Calculated properties

dissociation of gas-phase SnO<sub>2</sub>⁺ into SnO⁺ and O by ωB97M-V//ωB97X-D3(BJ) (remark: not checked against measurements; unsure, as CCSD(T) disagrees) -> D(0 K) 0.93 eV
CHClI⁻ + H dissociation channel of gas-phase CH<sub>2</sub>ClI⁻ (a loose complex of fragments) by ωB97M-V//ωB97X-D3(BJ) (remark: not checked against measurements) -> D(0 K) 3.59 eV
gas-phase dissociation RuMeCl3⁻ → RuMeCl2⁻ + Cl by ωB97M-V//ωB97X-D3(BJ) (remark: not checked against measurements; a ground state's spin is unsure) -> D(0 K) 3.23 eV
gas-phase dissociation iPr-fmd⁺ (rearranged) → (CH3)2CHNCNCH(CH3)2 + H⁺, parent molecule: the neutral radical of the N,N'-diisopropylformamidinato ligand by ωB97M-V//ωB97X-D3(BJ) (remark: not checked against measurements) -> D(0 K) 9.29 eV
TeH(NCO)⁻(g) → Te(NCO)⁻(g) + H(g) by ωB97M-V//ωB97X-D3(BJ) (remark: not checked against measurements) -> D(0 K) 1.72 eV
gas-phase dissociation Ti(C5Me5)(OMe)3⁻ → Ti(OMe)3⁻ + C5Me5 by ωB97M-V//ωB97X-D3(BJ) (remark: not checked against measurements) -> D(0 K) 3.36 eV
Cl⁻ formation from gas-phase ZnCl⁻ by Zn atom loss by ωB97M-V//ωB97X-D3(BJ) (remark: not checked against measurements) -> D(0 K) 0.69 eV
the gas-phase dissociation TiF(NMe2)⁺ → Ti(NMe2)⁺ + F by ωB97M-V//ωB97X-D3(BJ) (remark: not checked against measurements) -> D(0 K) 5.82 eV
gas-phase dissociation SiCl(NMe2)2⁻ → SiCl(NMe2) + NMe2⁻ by ωB97M-V//ωB97X-D3(BJ) (remark: not checked against measurements) -> D(0 K) 3.07 eV
gas-phase dissociation TaF5(PMe3)⁺ (in loosely held pieces) → TaF5 + PMe3⁺ by ωB97M-V//ωB97X-D3(BJ) (remark: not checked against measurements) -> D(0 K) 0.30 eV
gas-phase dissociation GeH2Et2⁺ → GeHEt2⁺ + H by ωB97M-V//ωB97X-D3(BJ) (remark: not checked against measurements) -> D(0 K) 1.14 eV
dissociation of Al(OH)<sub>2</sub>⁺ into Al(OH)⁺ and OH in the gas phase by ωB97M-V//ωB97X-D3(BJ) (remark: not checked against measurements; a structure keeps a stray imaginary mode) -> D(0 K) 5.08 eV